First-principles data

| compound | symmetry | case | theory | remark | result |
|---|---|---|---|---|---|
| self-trapped holes (a peroxide at charge +2) in amorphous InGaZnO4 | - | on atoms within a few Å of an O site at the top of the valence band, originally bonded to Ga at 1.87 Å, Zn at 1.94 Å, Zn at 2.07 Å, Fermi level at the conduction band minimum, against the perfect film | HISS | a learned potential made the glass; not checked against measurements, and a related check on crystals missed; a single hole may be bound too weakly; one site in one model | formation energy of the defect in the +1 charge state 2.69 eV |
| HCHO(ads) on surface-fluorinated monoclinic-phase HfO₂(-111) with 18.3 F per 100 Å² | - | not dissociated, surface concentration 0.76E14 cm-2 | r2SCAN+rVV10 | the surface is metastable, as it has a lower form; a bond of the surface opens | surface deformation energy 0.50 eV; energy cost of distorting the adsorbate from its free geometry to its adsorbed geometry 0.02 eV; interaction energy (E_int) of the distorted fragments, adsorbate and surface -1.54 eV; nonlocal dispersion component of E_ads -0.21 eV; change in zero-point energy upon adsorption 0.10 eV; highest harmonic wavenumber of the adsorbate 3103 cm-1 |
| Mg/Zr co-substituted wurtzite AlN with cation-site fractions of 4.17% Mg and 4.17% Zr | - | fully relaxed, single Al₄₄Mg₂Zr₂N₄₈ SQS | HSE06 | - | basal-plane static dielectric constant at fixed strain 8.08; clamped static relative permittivity along the c axis 9.97 |
| HCOOH/MgO(100) adsorption system with a bare substrate | - | not dissociated, surface concentration 0.71E14 cm-2 | r2SCAN+rVV10 | at best metastable, as a reacted form is lower in r2SCAN+rVV10 | adsorption energy, defined as E(adsorbate/surface) − E(surface) − E(free adsorbate) -0.63 eV |
| (100)-oriented orthorhombic HfO₂ on amorphous SiO₂ | - | O atom (bonded to 4 Hf at 2.09 to 2.26 Å; 5.3 Å into the orthorhombic HfO2 from the interface) in a stack | HSE06 ΔSCF | atoms' shifts narrowly missed their lab check; one small model of the interface | O 1s XPS chemical shift referenced to the mean line in the interior of the orthorhombic HfO₂ 0.27 eV |
| polar orthorhombic (Pca21) HfO₂ with Y on 6.25% of the cation sites and Nb on 6.25% of the cation sites | - | (001) growth plane, -2% biaxial strain, disorder represented by a single quasi-random Hf₂₈Y₂Nb₂O₆₄ supercell | r2SCAN+rVV10 | - | density ρ 10.216 g/cm3; effective polar optical phonon frequency 324 cm-1 |
| diamond cubic Si | Fd-3m, No. 227 | tellurium-vacancy complex (V_Si–Te_Si), charge -1, spin 1/2, about Cs symmetry, nucleus: Si with 4 Si at 2.36 to 2.37 Å, 6.15 Å from the atom with the most spin, mean of 2 alike | HSE06 | - | local spin population from Voronoi analysis 0.013 electrons; local s-channel spin population (PAW-sphere projection) 0.001 electrons; PAW-sphere p spin population of the atom 0.005 electrons; d-projected spin magnetization within the atom's PAW sphere 0.001 electrons |
| the reaction Rh(cod)(Cp)* → Rh(cyclo[CCHCHCHCH])(cod)* + H* on Rh(111) precovered with 5.7 NH per nm² | - | 1.57 nm² cell, cod: 1,5-cyclooctadiene | harmonic transition-state theory on optB88-vdW//rev-vdW-DF2 | the same calculation in rev-vdW-DF2 missed its lab check on clean surfaces' barriers; may be too fast, as any rise to the separated fragments isn't counted | log10 of the forward rate constant in s⁻¹ at 200 °C 4.3; log10 of the forward rate constant in s⁻¹ at 300 °C 5.7; log10 of the forward rate constant in s⁻¹ at 400 °C 6.8 |